Calculated properties

N dopant at the O site of amorphous Ga-Zn-O with cation ratio Ga:Zn = 5:1, charge -1, as a nitride ion, with N bonded to Ga at 1.83 Å, Ga at 1.85 Å, Ga at 1.92 Å | r²SCAN (remark: a learned potential made the glass) | highest harmonic wavenumber of the defect with the host atoms frozen: 785 cm^-1 | Bader charge on that N atom: -1.61 e
substitutional F at the O site in a-InGaZnO with In:Ga:Zn = 3:1:2, charge +1, as a fluoride ion, with F bonded to Zn at 1.99 Å, In at 2.16 Å, In at 2.23 Å | r²SCAN (remark: a learned potential made the glass) | highest harmonic wavenumber of the defect with the host atoms frozen: 456 cm^-1 | Bader charge on that F atom: -0.79 e
interstitial F in amorphous In-Ga-Zn oxide (In:Ga:Zn = 1:4:1), charge -1, as a fluoride ion, with F bonded to Ga at 1.84 Å, Ga at 2.19 Å | r²SCAN (remark: a learned potential made the glass) | highest harmonic wavenumber of the defect with the host atoms frozen: 478 cm^-1 | Bader charge on that F atom: -0.79 e
substitutional Cl at the O site in a-InGaZnO with In:Ga:Zn = 2:2:1, charge +1, as a chloride ion, with Cl bonded to Zn at 2.48 Å, In at 2.97 Å, In at 2.99 Å | r²SCAN (remark: a learned potential made the glass) | highest harmonic wavenumber of the defect with the host atoms frozen: 195 cm^-1 | Bader charge on that Cl atom: -0.70 e
interstitial F in amorphous Ga-Zn oxide (Ga:Zn = 2:1), charge -1, as a fluoride ion, with F bonded to Ga at 1.84 Å | r²SCAN (remark: a learned potential made the glass) | highest harmonic wavenumber of the defect with the host atoms frozen: 464 cm^-1 | Bader charge on that F atom: -0.80 e
F dopant at the O site of amorphous In-Ga-O with cation ratio In:Ga = 1:2, charge +1, as a fluoride ion, with F bonded to Ga at 1.94 Å, Ga at 2.03 Å | r²SCAN (remark: a learned potential made the glass; it settled at another place or with other bonds) | highest harmonic wavenumber of the defect with the host atoms frozen: 446 cm^-1 | Bader charge on that F atom: -0.81 e
Cl interstitial in amorphous In-Ga-O (In:Ga = 1:5), charge -1, as a chloride ion, with Cl bonded to Ga at 2.51 Å | r²SCAN (remark: a learned potential made the glass) | highest harmonic wavenumber of the defect with the host atoms frozen: 208 cm^-1 | Bader charge on that Cl atom: -0.72 e